According to HSE06, the Ca_Al–Mg_Al pair in aluminum nitride (charge -1, spin 1/2, about Cs symmetry, nucleus: Al with 4 N at 1.89 Å, 4.15 Å from the atom with the most spin, mean of 2 alike) has a ²⁷Al quadrupolar coupling constant of 0.92 MHz, an asymmetry parameter η of 0.20 and an integrated spin magnetization in the atom's Voronoi volume of 0.000 electrons.

According to HSE06, the Ge_Al–Mg_Al pair in α-aluminum oxide in R3̄c (charge +1, spin 1/2, about C1 symmetry, nucleus: Al with 6 O at 1.83 to 2.01 Å, 1.85 Å from the atom with the most spin) (remark: HSE06, which gave the structure, may spread the hole too far) has a ²⁷Al quadrupolar coupling constant of 2.63 MHz, an asymmetry parameter η of 0.41, an integrated spin magnetization in the atom's Voronoi volume of -0.008 electrons, a s-projected spin magnetization within the atom's PAW sphere of -0.003 electrons, a local p-channel spin population (PAW-sphere projection) of -0.005 electrons and a d-projected spin magnetization within the atom's PAW sphere of -0.002 electrons.